Computed values

formula, space group, system, theory, remark, result
EuCd2, Imma, -, PBEsol+SOC, -, magnetization M 2.31 μB per atom
Cd2Y3, P4/mmm, at 6 GPa, OFR2, -, density of electronic states g(E) within roughly 0.2 eV on either side of the Fermi level 1.167 states/eV per atom
ScMn2Ga4, I4/mmm, -, HISS, -, density of electronic states g(E) within roughly 0.2 eV on either side of the Fermi level 0.399 states/eV per atom; spin polarization near the Fermi level 1.59 %; largest atomic spin magnetic moment 4.231 Bohr magnetons
HgInTeI, P3m1, +0.8% biaxial strain in the (0001) plane, rVV10, -, effective mass of electrons 0.17 mₑ
In2S2Te, Immm, -, DFT-PBEsol, -, density of electronic states g(E) within roughly 0.2 eV on either side of the Fermi level 0.255 states/eV per atom
CaB4O7, Cmcm, -, DFT-r2SCAN, -, calculated minimum vertical band gap 7.625 eV
Cs2TeCl2Br4, I4/mmm, -, DFT-r2SCAN, -, ΔEf -1.42 eV atom⁻¹
SnZn3Se4, I4/mmm, -, DFT-r2SCAN, -, theoretical density 6.290 g/cm³; average nearest-neighbor distance 2.663 Å; lattice parameter a 5.546 Å; c-axis length 10.83 Å; average Zn-site bond length (6 nearest neighbors) 2.737 Å
Pd3Co2In2, C2/m, +3% biaxial strain in the (100) plane, DFT-r2SCAN, -, magnetization M 0.57 μB per atom
Hf5Zn3, P4/mmm, -1% biaxial strain in the (001) plane, DFT-r2SCAN, -, lattice parameter a 3.196 Å; c-axis length 14.76 Å; theoretical density 11.99 g/cm³; average nearest-neighbor distance 2.871 Å; shortest Zn–neighbor distance in the first coordination shell 2.847 Å; first-shell Zn bond distance (max.) 3.196 Å
LaMo2SiGeC, P4mm, -, PET-OMat-S (machine-learned potential), without LO-TO splitting, highest optical phonon frequency at Γ 500 1/cm
TaW2, Fd-3m, -, WC, -, density of electronic states g(E) within roughly 0.2 eV on either side of the Fermi level 0.936 states/eV per atom
Mn7In2O6, C2/m, -, optPBE-vdW, -, magnetization M 1.87 μB per atom
Al5InN6, P2/m, -, HSEsol, -, calculated minimum vertical band gap 4.942 eV
Ca2ZnIn2, C2/m, -, r2SCAN+SOC, -, ΔEf -0.48 eV atom⁻¹
BaSr5O6, C2/m, -, DFT-HSE06, -, atomic volume 17.9 Å^3/atom
Sc2GaF9, P-3m1, -3.6% uniaxial strain along [0001], GLLB-SC, doubtful, directionally averaged hole effective mass (harmonic mean) 1.873 mₑ
Al4B2N4AsP, Cm, -, PET-OMat-S (machine-learned potential), -, incompressibility 164 GPa
SrCaSn2O6, P4/mmm, -, DD-r2SCANH, -, calculated E_gap 4.54 eV
TiNiSi3, Cmmm, on the lattice of ZrNiSi3, AM05, -, density of electronic states g(E) within roughly 0.2 eV on either side of the Fermi level 0.315 states/eV per atom
BaAs, P63/mmc, -, DFT-HSE06, -, calculated E_gap 0.00 eV
BaSrGa2Cl10, Imm2, -, DFT-PBEsol, -, directionally averaged hole effective mass (harmonic mean) 1.446 mₑ
In6AlAs6P, R3m, -2% biaxial strain in the (0001) plane, DFT-HSE06, -, lattice strain Δd/d0 of the (0001) planes 1.179 %
Fe9Al2Ga, C2/c, -, DFT-r2SCAN, -, density of electronic states g(E) within roughly 0.4 eV on either side of the Fermi level 0.756 states/eV per atom; spin polarization near the Fermi level -52.54 %; largest atomic spin magnetic moment 2.504 Bohr magnetons
SrHg2InBi, C2/m, -, DFT-HSE06, -, calculated E_gap 0.00 eV
Al2TaC2, Immm, at 1.5 GPa, DFT-HSE06, -, calculated E_gap 0.00 eV
IrAgCoCu, P3m1, -, DFT-PBEsol, -, ΔEf 0.18 eV atom⁻¹
Sc6RuTe2, P-62m, -, PBEsol+DMFT, -, highest long-lived on-site d-electron moment in the paramagnetic (PM) phase 0.051 Bohr magnetons; max. d-shell μ_inst 1.480 Bohr magnetons; quasiparticle mass enhancement 1.011
Cu2CdO4, I41/a, +3% biaxial strain in the (001) plane, SCAN0, -, calculated E_gap 2.77 eV
CoAg2PdIn2, P3m1, -, PET-OMat-S (machine-learned potential), without LO-TO splitting, highest optical phonon frequency at Γ 163 1/cm
BeHg3S2Te2, R3m, -, DFT-PBEsol, -, theoretical density 7.269 g/cm³; average nearest-neighbor distance 2.438 Å; lattice parameter a 4.205 Å; c-axis length 41.62 Å; average Hg-site bond length (4 nearest neighbors) 2.650 Å
Cu2HgIn2Se5, Cm, -, PBEsol+D3(BJ), doubtful: it includes the strain energy of another functional's geometry, ΔEf -0.28 eV atom⁻¹